DFT results

Crystal	Symmetry	Theory	Result
CrFeCoNi	Pm	r2SCAN	nickel 3d occupation number per atom 8.8; centre of gravity of the occupied Ni 3d states with respect to the Fermi energy -2.31 eV
KTl3Np2Te6	C2/m	r²SCAN+rVV10	neptunium 5f occupation number per atom 4.1; centre of gravity of the occupied Np 5f states with respect to the Fermi energy -0.86 eV; tellurium 5s occupation number per atom 1.7; centre of gravity of the occupied Te 5s states with respect to the Fermi energy -10.48 eV; tellurium 5p occupation number per atom 4.4; centre of gravity of the occupied Te 5p states with respect to the Fermi energy -1.93 eV